Simulation summary

Crystal & Symmetry & Method & Result \\
\hline
Ga₂Ti & I4₁/amd & r²SCAN & states at the Fermi level per eV per atom of its element (Ti 3d) 0.68; states at the Fermi level per eV per atom of its element (Ga 4s) 0.018; states at the Fermi level per eV per atom of its element (Ga 4p) 0.093 \\
titanium tritelluride & P2₁/m & r2SCAN+rVV10 & states at the Fermi level per eV per atom of its element (Ti 3d) 0.39; states at the Fermi level per eV per atom of its element (Te 5s) 0.015; states at the Fermi level per eV per atom of its element (Te 5p) 0.29 \\
SrLa4Mg5 & P4/mmm & r²SCAN & states at the Fermi level per eV per atom of its element (Sr 4d) 0.79; states at the Fermi level per eV per atom of its element (La 5d) 1.32; states at the Fermi level per eV per atom of its element (La 4f) 0.11 \\
SnSc₂Se & Pmmn & r²SCAN & states at the Fermi level per eV per atom of its element (Sc 3d) 0.38; states at the Fermi level per eV per atom of its element (Sn 5s) 0.002; states at the Fermi level per eV per atom of its element (Sn 5p) 0.23; states at the Fermi level per eV per atom of its element (Se 4p) 0.030 \\
GaCo₂La & Pmma & r²SCAN & states at the Fermi level per eV per atom of its element (La 5d) 0.61; states at the Fermi level per eV per atom of its element (La 4f) 0.12; states at the Fermi level per eV per atom of its element (Co 3d) 0.84; states at the Fermi level per eV per atom of its element (Ga 4s) 0.052; states at the Fermi level per eV per atom of its element (Ga 4p) 0.58 \\
InPtHf & P6̄2c & r²SCAN & states at the Fermi level per eV per atom of its element (Hf 5d) 0.55; states at the Fermi level per eV per atom of its element (Pt 5d) 0.15; states at the Fermi level per eV per atom of its element (In 5s) 0.013; states at the Fermi level per eV per atom of its element (In 5p) 0.16 \\
NiIrZnIn & F-43m & r²SCAN & states at the Fermi level per eV per atom of its element (Ni 3d) 0.63; states at the Fermi level per eV per atom of its element (Ir 5d) 0.49; states at the Fermi level per eV per atom of its element (Zn 3d) 0.010; states at the Fermi level per eV per atom of its element (In 5s) 0.038; states at the Fermi level per eV per atom of its element (In 5p) 0.26 \\
In₅Ir₂La & Immm & r²SCAN & states at the Fermi level per eV per atom of its element (La 5d) 0.41; states at the Fermi level per eV per atom of its element (La 4f) 0.12; states at the Fermi level per eV per atom of its element (Ir 5d) 0.51; states at the Fermi level per eV per atom of its element (In 5s) 0.040; states at the Fermi level per eV per atom of its element (In 5p) 0.32 \\
PtNi₃ & Cmmm & r²SCAN & states at the Fermi level per eV per atom of its element (Ni 3d) 1.35; states at the Fermi level per eV per atom of its element (Pt 5d) 0.50 \\
AlZn₂Ag₅ & Pbam & r²SCAN & states at the Fermi level per eV per atom of its element (Ag 4d) 0.040; states at the Fermi level per eV per atom of its element (Zn 3d) 0.005; states at the Fermi level per eV per atom of its element (Al 3p) 0.44 \\
Co₂Ho₃Ge₄ & C2/m & r²SCAN & states at the Fermi level per eV per atom of its element (Ho 5d) 0.53; states at the Fermi level per eV per atom of its element (Co 3d) 0.75; states at the Fermi level per eV per atom of its element (Ge 4s) 0.020; states at the Fermi level per eV per atom of its element (Ge 4p) 0.19 \\
Sc2Pd2Al & Immm & r²SCAN & states at the Fermi level per eV per atom of its element (Sc 3d) 0.80; states at the Fermi level per eV per atom of its element (Pd 4d) 0.19; states at the Fermi level per eV per atom of its element (Al 3p) 0.69 \\
V3W4Mo4 & C2/m & r²SCAN & states at the Fermi level per eV per atom of its element (V 3d) 0.55; states at the Fermi level per eV per atom of its element (W 5d) 0.27; states at the Fermi level per eV per atom of its element (Mo 4d) 0.29 \\
TiCuSn4 & P4/mcc & r²SCAN & states at the Fermi level per eV per atom of its element (Ti 3d) 0.90; states at the Fermi level per eV per atom of its element (Cu 3d) 0.13; states at the Fermi level per eV per atom of its element (Sn 5s) 0.082; states at the Fermi level per eV per atom of its element (Sn 5p) 0.31 \\
SrScPt & P4/nmm & r²SCAN & states at the Fermi level per eV per atom of its element (Sr 4d) 0.78; states at the Fermi level per eV per atom of its element (Sc 3d) 1.33; states at the Fermi level per eV per atom of its element (Pt 5d) 0.14 \\
In₃PdCa & Pnma & r²SCAN & states at the Fermi level per eV per atom of its element (Ca 3d) 0.31; states at the Fermi level per eV per atom of its element (Pd 4d) 0.16; states at the Fermi level per eV per atom of its element (In 5s) 0.051; states at the Fermi level per eV per atom of its element (In 5p) 0.31 \\